DFT results

orthorhombic Cd1 Na1 P1 (space group Pnma, No. 62) by DFT-r2SCAN => DOS effective mass md* of the conduction band 0.077 m_e, effective density of states at the conduction band edge at 300 K 5.4e+17 cm⁻³, spacing of the two lowest CBs 0.42 eV, hole effective mass mh* 0.61 m_e, hole DOS effective mass 1.0 m_e, effective density of states for holes at T = 300 K 2.6e+19 cm⁻³
trigonal Br6 Cs1 Sc1 V1 (space group P312, No. 149) by r2SCAN+U+rVV10 => DOS effective mass md* of the conduction band 9.9 m_e, effective density of states at the conduction band edge at 300 K 7.9e+20 cm⁻³, energy distance to the next-lowest conduction band with the same spin orientation 0.00 eV, energy offset to the CBM of the other spin channel 0.02 eV, hole effective mass mh* 34 m_e, hole DOS effective mass 13 m_e